Calculated properties

Crystal & Space group & Case & Theory & Remark & Result \\
\hline
trigonal VWS3Se & P3m1 & - & HSE06+D3(BJ) & - & density of states within about 0.4 eV of the Fermi energy 0.098 states/eV per atom; DOS spin polarization near EF -32.45 %; largest atomic spin magnetic moment 1.036 μB \\
La2IrO5 & I4/m & +0.8% biaxial strain in the (100) plane & optB88-vdW & - & density of states within about 0.4 eV of the Fermi energy 0.618 states/eV per atom \\
Sn5ZnSe3Te3 & P3m1 & on the lattice of Cd5ZnSe3Te3 & r²SCAN & - & density of states within about 0.4 eV of the Fermi energy 0.303 states/eV per atom \\
rhombohedral Zr2VAl3 & R-3m & magnetic moments reversed on every other (10-10) plane & r²SCAN & - & density of states within about 0.4 eV of the Fermi energy 0.698 states/eV per atom; largest atomic spin magnetic moment 1.571 μB \\
rhombohedral In4SbAs3Si4S4 & R3m & - & r²SCAN & - & density of states within about 0.4 eV of the Fermi energy 0.057 states/eV per atom \\
CoPt2Ni9 & P-3m1 & - & HSE & - & density of states within about 0.4 eV of the Fermi energy 0.298 states/eV per atom; DOS spin polarization near EF -38.66 %; largest atomic spin magnetic moment 2.091 μB \\
cubic NpZn3 & Pm-3m & - & optPBE-vdW & not the ground state & density of states within about 0.4 eV of the Fermi energy 2.062 states/eV per atom; largest atomic spin magnetic moment 3.965 μB \\
monoclinic Sc6Zn6SnPb2 & C2/m & P = 6 GPa & LDA & - & density of states within about 0.4 eV of the Fermi energy 0.727 states/eV per atom \\
tetragonal W5Si3 & I4/mcm & P = 12 GPa & r2SCAN+SOC & - & density of states within about 0.4 eV of the Fermi energy 0.505 states/eV per atom \\
orthorhombic Y6Rh2Al5SnGe4 & Amm2 & - & r2SCAN-L & - & density of states within about 0.4 eV of the Fermi energy 0.374 states/eV per atom \\
trigonal ordered HfSe1.8Te0.2 & P3m1 & -2% (0001) biaxial strain & rev-vdW-DF2 & - & density of states within about 0.4 eV of the Fermi energy 0.173 states/eV per atom; total energy per atom referenced to zero strain 8.209 meV per atom; average of the two in-plane principal stresses (tension taken as positive) -2.716 GPa \\
Sr12Ag2MgIn & Cmmm & - & r²SCAN & - & density of states within about 0.4 eV of the Fermi energy 0.955 states/eV per atom \\
orthorhombic ordered Y2PTe0.25Se0.75 & Imm2 & P = 1 GPa & SG4 & - & density of states within about 0.4 eV of the Fermi energy 0.351 states/eV per atom \\
orthorhombic Mn3C & Pnma & - & LDA & - & density of states within about 0.4 eV of the Fermi energy 1.112 states/eV per atom \\
trigonal BiS & P-3m1 & [1-100]–[0001] shear strain: +1.2% & rev-vdW-DF2 & doubtful & density of states within about 0.4 eV of the Fermi energy 0.162 states/eV per atom \\
orthorhombic Ta2NbIr3Ga3 & Amm2 & Amm2 site ordering, fraction of unlike pairs = 67% & r²SCAN & - & density of states within about 0.4 eV of the Fermi energy 0.346 states/eV per atom; relative energy vs. the Amm2 ordering with 0% heteroatomic pairs 0.176 meV per atom \\
rhombohedral TaNb2WC4 & R3m & R3m site ordering, fraction of unlike pairs = 20% & r2SCAN+D3(BJ) & - & density of states within about 0.4 eV of the Fermi energy 0.350 states/eV per atom \\
tetragonal Nb2VPt & P42/mmc & spin-polarized, FM & GGA-PBEsol & - & density of states within about 0.4 eV of the Fermi energy 1.161 states/eV per atom; DOS spin polarization near EF 3.46 %; largest atomic spin magnetic moment 0.193 μB \\
orthorhombic ZrNiGe & Pnma & -1% uniaxial strain parallel to [010] & r²SCAN & - & density of states within about 0.4 eV of the Fermi energy 0.418 states/eV per atom; total energy per atom referenced to zero strain 0.887 meV per atom; uniaxial stress (tension positive) -1.839 GPa \\
triclinic Sb6SeS5 & P1 & P = 1 GPa & TASK & - & density of states within about 0.4 eV of the Fermi energy 0.071 states/eV per atom \\
orthorhombic IrCo6Ni5 & Cmmm & +3% uniaxial strain parallel to [001] & r²SCAN & - & density of states within about 0.4 eV of the Fermi energy 0.839 states/eV per atom; DOS spin polarization near EF -60.13 %; largest atomic spin magnetic moment 2.037 μB; total energy per atom referenced to zero strain 5.959 meV per atom; uniaxial stress (tension positive) 5.880 GPa \\
tetragonal Cr2FePt9 & P4/mmm & - & LDA & - & density of states within about 0.4 eV of the Fermi energy 1.189 states/eV per atom; DOS spin polarization near EF 25.09 %; largest atomic spin magnetic moment 3.244 μB \\
HfZr3Se6Te2 & P3m1 & at 4.5 GPa & vdW-DF-cx & - & density of states within about 0.4 eV of the Fermi energy 0.247 states/eV per atom \\
tetragonal Mg3NbIr4 & I4/mmm & - & mBEEF & - & density of states within about 0.4 eV of the Fermi energy 0.260 states/eV per atom \\
trigonal WSn3S2Se6 & P3m1 & - & r2SCAN+rVV10 & - & density of states within about 0.4 eV of the Fermi energy 0.187 states/eV per atom \\
tetragonal Sc4Ru3Pd & I41/amd & - & GAM & - & density of states within about 0.4 eV of the Fermi energy 0.680 states/eV per atom \\
orthorhombic BaMg2LaFe & Imma & Imma atomic arrangement & r²SCAN & - & density of states within about 0.4 eV of the Fermi energy 0.706 states/eV per atom; ΔE relative to the P4/mmm configuration 54.38 meV per atom \\
hexagonal ScV2B6 & P6/mmm & - & HSE & - & density of states within about 0.4 eV of the Fermi energy 0.217 states/eV per atom; polycrystalline shear modulus in the Voigt-Reuss-Hill approximation 263.5 GPa; Young's modulus E in the Hill approximation 595.5 GPa; elastic stiffness coefficient c11 684.0 GPa; elastic stiffness coefficient c12 84.61 GPa; elastic stiffness coefficient c13 108.3 GPa \\
triclinic Ca2CrP3 & P-1 & -1% (001) biaxial strain & r2SCAN+rVV10 & - & density of states within about 0.4 eV of the Fermi energy 0.390 states/eV per atom; total energy per atom referenced to zero strain 1.080 meV per atom; average of the two in-plane principal stresses (tension taken as positive) -0.880 GPa \\
tetragonal Ti4Mn3Fe & I4/mmm & -1.6% uniaxial strain parallel to [001] & GGA-PBEsol & - & density of states within about 0.4 eV of the Fermi energy 1.039 states/eV per atom; total energy per atom referenced to zero strain 3.533 meV per atom; uniaxial stress (tension positive) -5.392 GPa \\
monoclinic Fe3Co2Ni7 & C2 & -1% (001) biaxial strain & HSE & - & density of states within about 0.4 eV of the Fermi energy 0.198 states/eV per atom; DOS spin polarization near EF 7.71 %; largest atomic spin magnetic moment 3.357 μB \\
orthorhombic PuCo2Si2 & Fmmm & - & HSE & - & density of states within about 0.4 eV of the Fermi energy 0.277 states/eV per atom; largest atomic spin magnetic moment 4.706 μB \\